{"compound": "Al0.875Ga0.125As0.5625P0.4375/Ge heterojunction on GaAs(110)", "method": "HSE06 + spin-orbit coupling", "remark": "this method failed a lab check: barrier for electrons", "CBM of the second layer relative to the first layer [eV]": 0.045}
{"compound": "Al0.5In0.5As/Al0.4375Ga0.5625As0.0625Sb0.9375 heterojunction on AlAs0.1875Sb0.8125(001)", "method": "HSE06 + spin-orbit coupling", "CBM of the second layer relative to the first layer [eV]": 0.643, "VBM of the first layer relative to the second layer [eV]": -0.561, "computed bandgap of the first layer [eV]": 1.060, "computed bandgap of the second layer [eV]": 1.142}
{"compound": "β-AlGaO3/β-Ga2O3 heterojunction on β-Al0.5Ga1.5O3(−201)", "method": "a dielectric-dependent hybrid + spin-orbit coupling", "CBM of the second layer relative to the first layer [eV]": -0.866, "computed bandgap of the first layer [eV]": 6.225, "computed bandgap of the second layer [eV]": 5.163}
{"compound": "InP/Ga0.375In0.625As heterojunction on InP(001)", "method": "HSE06 + spin-orbit coupling", "CBM of the second layer relative to the first layer [eV]": -0.377, "VBM of the first layer relative to the second layer [eV]": -0.472, "computed bandgap of the first layer [eV]": 1.384, "computed bandgap of the second layer [eV]": 0.536}
{"compound": "In0.8125Al0.1875As/Al0.5Ga0.5Sb on GaSb(110)", "method": "HSE06 + spin-orbit coupling", "CBM of the second layer relative to the first layer [eV]": 1.155, "VBM of the first layer relative to the second layer [eV]": -0.482, "computed bandgap of the first layer [eV]": 0.479, "computed bandgap of the second layer [eV]": 1.152}
{"compound": "PbHfO3/SrHf0.5Zr0.5O3 heterojunction on SrHf0.5Zr0.5O3(001)", "method": "a dielectric-dependent hybrid + spin-orbit coupling", "remark": "this method failed a lab check: barrier for electrons", "CBM of the second layer relative to the first layer [eV]": 1.309}
{"compound": "LaSc0.5Ga0.5O3/CaSn0.75Zr0.25O3 heterojunction on LaSc0.5Ga0.5O3(001)", "method": "a dielectric-dependent hybrid + spin-orbit coupling", "remark": "this method failed a lab check: barrier for electrons", "CBM of the second layer relative to the first layer [eV]": -1.719}
{"compound": "LaScO3/LaInO3 on PbZrO3(001)", "method": "a dielectric-dependent hybrid + spin-orbit coupling", "remark": "this method failed a lab check: barrier for electrons", "CBM of the second layer relative to the first layer [eV]": -1.180}